Crystal	Symmetry	System	Theory	Remark	Result
KCl	No. 225	at 3 GPa	rev-vdW-DF2	-	directional harmonic mean hole mass ⟨1/m_h*⟩⁻¹ 1.376 m₀
Pb2HfTiO6	P4/mmm	-	DFT (PBE)	-	directional harmonic mean hole mass ⟨1/m_h*⟩⁻¹ 0.415 m₀
Al3As2Sb	No. 119	-	DFT (PBE)	-	directional harmonic mean hole mass ⟨1/m_h*⟩⁻¹ 0.198 m₀; shear modulus (VRH average) 35.28 GPa; aggregate Young's modulus Y (VRH) 88.58 GPa; C11 114.3 GPa; C12 23.38 GPa
Ba4SrO5	No. 139	-	DFT (PBE)	-	directional harmonic mean hole mass ⟨1/m_h*⟩⁻¹ 1.031 m₀
AlGaSbAs	No. 8	-	r2SCAN meta-GGA	doubtful: the gap is so narrow that the bands may be inverted	directional harmonic mean hole mass ⟨1/m_h*⟩⁻¹ 0.138 m₀
Ta2O5	No. 59	(010)-plane biaxial strain: -0.5%	DFT (PBE)	-	directional harmonic mean hole mass ⟨1/m_h*⟩⁻¹ 2.232 m₀; strain energy per atom 0.794 meV/atom; average in-plane normal stress (+ tensile, − compressive) -1.655 GPa
BaSrZr2O6	No. 123	(110)-plane biaxial strain: -1.6%	DFT (PBEsol)	-	directional harmonic mean hole mass ⟨1/m_h*⟩⁻¹ 1.226 m₀
Cs2SiCl2F4	No. 139	(110)-plane biaxial strain: -0.5%	vdW-DF-C09	-	directional harmonic mean hole mass ⟨1/m_h*⟩⁻¹ 1.808 m₀; strain energy per atom 0.130 meV/atom; average in-plane normal stress (+ tensile, − compressive) -0.205 GPa
Al2AsSb	No. 160	-	DFT (PBEsol)	-	directional harmonic mean hole mass ⟨1/m_h*⟩⁻¹ 0.170 m₀; shear modulus (VRH average) 33.62 GPa; aggregate Young's modulus Y (VRH) 85.25 GPa; C11 110.6 GPa; C12 37.85 GPa
Zn5SeTe4	Imm2	-	r2SCAN meta-GGA	-	directional harmonic mean hole mass ⟨1/m_h*⟩⁻¹ 0.253 m₀
WMoSSe3	Pmn21	+1% biaxial strain in the (010) plane	PBE+D3(BJ)	-	directional harmonic mean hole mass ⟨1/m_h*⟩⁻¹ 0.773 m₀; strain energy per atom 2.606 meV/atom; average in-plane normal stress (+ tensile, − compressive) 2.332 GPa
LiH2N	No. 82	at 2 GPa	r²SCAN+rVV10	-	directional harmonic mean hole mass ⟨1/m_h*⟩⁻¹ 3.993 m₀
Zn3S2Se	P3m1	-2.4% biaxial strain in the (11-20) plane	GLLB-SC	-	directional harmonic mean hole mass ⟨1/m_h*⟩⁻¹ 0.391 m₀
Li2CaSiO4	No. 121	at 7.5 GPa	DFT (PBEsol)	doubtful	directional harmonic mean hole mass ⟨1/m_h*⟩⁻¹ 1.873 m₀
NaCrO2	No. 12	-	DFT (PBEsol)	-	directional harmonic mean hole mass ⟨1/m_h*⟩⁻¹ 2.327 m₀; highest spin magnetic moment among all atomic sites 2.309 μB
SbAl5PAs5	Cm	-	r2SCAN meta-GGA	doubtful	directional harmonic mean hole mass ⟨1/m_h*⟩⁻¹ 0.876 m₀